DFT results

- 3C-GaP, Fᵢ center: DFT-HSE06 distance from the F atom to its nearest neighbour, P (charge +1) 1.69 Å, distance from the F atom to its nearest neighbour, Ga (charge -1) 2.21 Å
- α-cristobalite SiO₂(101) surface with 4.9 single silanol groups per nm², gain peak (mostly the O-H stretch of weakly hydrogen-bonded OH bonded to Si; the lower in wavenumber of 2 such) in the infrared difference spectrum (after less before, reacting groups only, field normal to the surface, 20 cm-1 line width) of the step Hf-O-H* + ZrCl4 → Hf-O-ZrCl3* + HCl (earlier: HfCl4 binds at O-H and loses Cl as HCl, then H2O replaces the grafted group's Cl with OH, releasing HCl (three times)), 1.6 nm² supercell: r2SCAN+rVV10 (remark: not checked against measurements; the product may have lower forms) infrared intensity gained (per cell, as that of one line of the same height) 170 km/mol
- rutile TiO₂ with 2 Ga_Ti and 1 V_O per 8-f.u. cell, film orientation: (101), in-plane lattice: clamped to SnO₂, space group: P1, configuration: lowest in energy found, axes: ideal rutile cell: DFT-PBEsol (remark: not checked against measurements; for one orientation of the dopants) lattice constant a 4.737 Å, lattice constant b 4.772 Å, lattice constant c 2.949 Å, volume per formula unit 33.22 Å³, largest deviation of a cell angle from 90° 3.7 degrees
- Ta(HCl)NCl₂/ε-TaN(101̄1) (N-terminated surface): rev-vdW-DF2 (remark: some starts fell apart, so it may be short-lived) shortest bond from adsorbate Ta to surface N 2.02 Å, shortest bond from adsorbate Ta to surface Ta 2.73 Å, shortest bond from adsorbate Cl to surface Ta 2.50 Å, shortest bond from adsorbate N to surface Ta 2.05 Å, longest Ta-Cl bond length within the adsorbate 3.09 Å, Cl-H bond length within the adsorbate 1.30 Å
- hydroxylated monoclinic HfO2(-111), with 2.3 terminal OH, 2.3 bridging OH and 2.3 H2O per nm², etch step *Hf + *OH + HF(g) + NH3(g) → *Hf-F + H2O(g) + NH3(g) (HF turning OH into H2O, with NH3 as the proton's relay), 1.31 nm² cell: rev-vdW-DF2//r2SCAN+rVV10 (remark: not checked against measurements; a better way to the gas may need less; the product is barely a minimum) desorption energy of both gaseous products 1.63 eV
- the gas-phase reaction Si(OCH3)3(CH2CH2CH3) + cyclo[OSiH2OSiH2OSiH2] → Si(OCH3)2(CH2CH2CH3)(OSiH2OSiH2OSiH2OCH3), second reactant: a molecular model of a siloxane ring of three Si; surface modeled: silica: PBE0-D3(BJ)//ωB97X-D3(BJ) (remark: not checked against measurements; a lower saddle may exist) transition-state enthalpy at 298 K (relative to the separated reactants, singlet path, step 2 of 2) 30.7 kJ/mol
- defect complex V_O + 2 H near the heterointerface of an amorphous HfO₂ film on amorphous InGa₃Zn₂O₈, at a depth of 6.3 Å in amorphous InGa₃Zn₂O₈ from interface 1: HISS (remark: one site in one model; the passivant doesn't stay bonded at the defect; a nearby site is lower; a lower state of another sort isn't counted; not checked against measurements) binding energy (positive if bound) relative to 2 free H atoms (Fermi level at the CBM of amorphous InGa3Zn2O8) 4.15 eV
- gas-phase reaction e + P(O)H₂ → P(O)H + H⁺ + 2e: B2GP-PLYP-D3(BJ)//ωB97X-D3(BJ) (remark: not checked against measurements) thermochemical threshold energy at 0 K 15.62 eV
- GaAs (space group No. 216), Zn_i at the 30° As-core Shockley partial, Burgers vector 1/6⟨112⟩, line along ⟨110⟩, glide plane (111), core structure: glide set, with its core atoms paired along the line, one defect per 16.0 Å of line: HSE06 on r2SCAN geometries (remark: the same calculation in r2SCAN missed its lab check in Si) binding energy to the dislocation (positive if they attract, Fermi level 0.12 eV above the valence band) 0.94 eV, binding energy to the dislocation (positive if they attract, Fermi level 0.93 eV above the valence band) 2.27 eV
- L12 TiIr₃: RPBE lattice constant a 3.893 Å; vs expt.: a = 3.845 Å (AuCu3 type)
- NH3 adsorbed on bare tetragonal SrTiO3(001), TiO2-ended, coverage 0.83 per nm², intact: r2SCAN+rVV10 (remark: the real surface's reconstruction is left out) net Bader charge on the adsorbate 0.10 e, vacuum level shift on adsorption -0.78 eV
- GaMe3 adsorbed on Si0.5Ge0.5(100)-(2×1), with one H on each dimer atom, coverage 0.82 per nm², intact: r2SCAN+rVV10 (remark: one random arrangement of the alloy; at best metastable, as a reacted form is lower in r2SCAN+rVV10) net Bader charge on the adsorbate -0.06 e, vacuum level shift on adsorption 0.16 eV